According to rev-vdW-DF2, Zn/β-Si3N4(0001) (single adatom, clean surface) (unreacted with the surface) (remark: the same calculation in r2SCAN+rVV10 missed its lab check; the intact adatom is only metastable; the surface is metastable, as it has a lower form) has an E_bind vs. free atom (> 0 if bound) of 1.40 eV.
At the HSE06+D3(BJ)//r2SCAN+rVV10 level, a single adatom of Ta on a one-layer-thick MoSe2 sheet (unreacted with the surface) (remark: the same calculation in r2SCAN+rVV10 missed its lab check; rests on an intact structure that is metastable against reacting with the surface) shows an E_bind vs. free atom (> 0 if bound) of 2.52 eV.
According to GGA-PBEsol, Re adatom on θ-TaN(0001) with 1 ML NH at the next N sites (unreacted with the surface) (remark: the same calculation in r2SCAN+rVV10 missed its lab check; rests on an intact structure that is metastable against reacting with the surface; an idealized termination) has an E_bind vs. free atom (> 0 if bound) of 4.07 eV.
At the RPBE level, a single Ta adatom on bare C54-TiSi2(001) (including any reaction with the surface) (remark: the same calculation in r2SCAN+rVV10 missed its lab check; may include a change of the surface itself; it reacts with the surface, and a lower structure may well be missing; the thin slab distorts; the surface is metastable, as it has a lower form) shows an E_bind vs. free atom (> 0 if bound) of 8.06 eV.
At the rev-vdW-DF2 level, a lone Mn atom adsorbed on H-covered Si(100)-2×1 (two H per dimer, one on each Si atom) (including any reaction with the surface) (remark: the same calculation in r2SCAN+rVV10 missed its lab check; an atom lies within the surface; it reacts with the surface, and a lower structure may well be missing) shows an E_bind vs. free atom (> 0 if bound) of 2.04 eV.
At the RPBE level, an adsorbed Ta monomer on the half-monolayer (2×1) phase of O on Mo(110) (O in threefold hollow sites) (including any reaction with the surface) (remark: the same calculation in r2SCAN+rVV10 missed its lab check; it reacts with the surface, and a lower structure may well be missing) shows an E_bind vs. free atom (> 0 if bound) of 6.19 eV.
At the r2SCAN+rVV10 level, a single In adatom on bare GaAs(110) (unreacted with the surface) (remark: this method missed its lab check) shows an E_bind vs. free atom (> 0 if bound) of 2.07 eV.
At the RPBE level, a single Mn atom adsorbed on TiN(111) with a complete O overlayer at the bulk-continuation N sites (unreacted with the surface) (remark: the same calculation in r2SCAN+rVV10 missed its lab check; an idealized termination) shows an E_bind vs. free atom (> 0 if bound) of 2.08 eV.
At the HSE06+D3(BJ)//r2SCAN+rVV10 level, an isolated Sn adatom on a 1T-HfS2 monolayer (unreacted with the surface) (remark: the same calculation in r2SCAN+rVV10 missed its lab check; the program warned about an electronic state) shows an E_bind vs. free atom (> 0 if bound) of 1.93 eV.
According to r2SCAN+rVV10, a single Fe adatom on 4H-SiC(0001), with one H on each top Si atom (including any reaction with the surface) (remark: this method missed its lab check; it reacts with the surface, and a lower structure may well be missing) has an E_bind vs. free atom (> 0 if bound) of 1.83 eV.